With PBEsol, we obtain for ScZrTaO6 (P-31c) a static relative permittivity of 36.1.
Calculations on antiperovskite SnBa₃O ((110) biaxial strain, ε = +1.2%) with mBEEF yield a total energy per atom referenced to zero strain of 1.867 meV atom⁻¹ and a mean in-plane stress σ_∥ (positive = tensile) of 0.946 GPa.
With rVV10, we obtain for Rh₃Mn₂Ge (P3̄m1) an elastic stiffness c13 of 113.7 GPa, an elastic stiffness c33 of 320.6 GPa, an elastic stiffness c44 of 73.53 GPa, a largest atomic spin magnetic moment of 3.679 Bohr magnetons, a MCA energy (positive for easy-axis anisotropy) of 0.025 meV atom⁻¹ and a K_MCA (> 0 for an easy axis) of 0.283 MJ/m³.
Calculations on AlZn₂NaSe₄ (Fmm2) with PBEsol yield a length of lattice vector a of 8.432 Å, a b-axis length of 8.434 Å, a lattice parameter c of 10.93 Å, a ρ_calc of 4.245 g cm⁻³ and a mean nearest-neighbor separation of 2.455 Å.
Calculations on ZnCd₅S₃Se₃ (P3m1) with AM05 yield an average electron effective mass of 0.10 mₑ.
Calculations on InS (Pnnm) (under uniaxial strain of +1.5% in the [001] direction) with TASK yield a m_h* (harmonic average over directions) of 0.787 mₑ.
Calculations on RhLi₂Na₂O₄ (C2/m) with SevenNet-l3i5 (machine-learned potential) yield a formation energy per atom of -1.40 eV atom⁻¹.
With r2SCAN+D3(BJ), we obtain for Mo₂ZrO₈ (P3̄m1) (under uniaxial strain of +2% in the [11̄00] direction, other dimensions fixed) a total energy per atom referenced to zero strain of 1.996 meV atom⁻¹ and a uniaxial tensile stress (negative in compression) of 2.529 GPa.
With MS-B86bl, we obtain for NiPtFe₆ (P4/mmm) (P4/mmm chemical order, 67% hetero-pairs) a calculated band gap of 0.00 eV.
Calculations on Ni₃PtRuCo₃ (Fmmm) with PBEsol+DMFT yield a maximum dynamically screened moment of a d shell in the paramagnetic state of 1.034 Bohr magnetons, a largest instantaneous d-shell moment m_inst of 1.716 Bohr magnetons and a mass enhancement factor of 2.367.
With PBEsol, we obtain for BaAg2AlS4 (I-42m) a formation energy per atom of -0.97 eV atom⁻¹.
Calculations on AlCsTe₂ (Immm) with MS1 yield an average electron effective mass of 0.53 mₑ.